First-principles data

Compound, Symmetry, Theory, Remark, Compression modulus [GPa]
Ni6AuAg3Sn2, P3m1, PBEsol, -, 135
AgAlSeS, I212121, PET-OMat-S (machine-learned potential), doubtful: the cell is unstable against strain in DFT, 57
Hf2Co3Al, P6_3/mmc, SevenNet-l3i5 (machine-learned potential), -, 170
Pd2SiGe5P4, P1, PET-MAD-S 1.6 (machine-learned potential), -, 92
WZnAl2, I-4m2, PBEsol, -, 159
SrPd2In, P6_3/mmc, PET-OMat-S (machine-learned potential), -, 43
NaAgGaBO4, I-4, MACE-MPA-0 (machine-learned potential), -, 109
Zn2Al3GaSe4S4, P222, PBEsol, -, 52
Ti3NiAl6, Amm2, MACE-MPA-0 (machine-learned potential), -, 122
ZrPd2Si2, Cmc2_1, PBEsol, -, 176
MnIrCoAl, F-43m, SevenNet-0 (machine-learned potential), -, 205
Pb8Bi4IBr3, R-3m, PET-MAD-S 1.6 (machine-learned potential), -, 31
Ti4NiCu, P4/mmm, MACE-MPA-0 (machine-learned potential), -, 147
Ti3V3Pt2, R32, HSE06, -, 212
Ti6PdSb, Pm-3, PET-OMat-S (machine-learned potential), -, 124
Mg2NiBr6, C2/m, rVV10, -, 24